MgZrSb(001) slab in No. 139; DFT-r2SCAN; E_surf: 0.6 J/m²
LiNi₄O₅ in No. 12; DFT-r2SCAN; J_s: 0.00 T; energy gain of the FM state over the most stable alternative spin configuration: -124 meV per magnetic atom
CuZnS₂ in No. 160; DFT-r2SCAN; shear modulus μ: 30 GPa; Young's modulus: 81 GPa
aluminum monoselenide in No. 194; r²SCAN+rVV10; density ρ: 3.51 g/cm3; energy relative to the most stable decomposition products: 11 meV atom⁻¹; atomisation energy per atom: 4.04 eV atom⁻¹
BaIr4Be4 in P42/n; DFT-r2SCAN; E_f: -0.4 eV atom⁻¹
NaCoPtO₄ in No. 59; DFT-r2SCAN; atomic volume: 12 Å³/atom
MgHfWO₆ in No. 146; DFT-r2SCAN; E_f: -2.9 eV atom⁻¹
In₄GaPb₅ in No. 123; DFT-PBEsol; atomic volume: 27 Å³/atom